Calculated properties

Within r²SCAN, fcc Ir Σ5 (210)[001] symmetric tilt grain boundary with Mo segregant (on Ir sites, solute coverage 6.05 atoms/nm²) is found to have a minimum Mo-Ir distance of 2.59 Å, a molybdenum solute charge by Bader partitioning of 1.21 e and a Δδn (normal expansion, relative to clean GB) of 0.02 Å.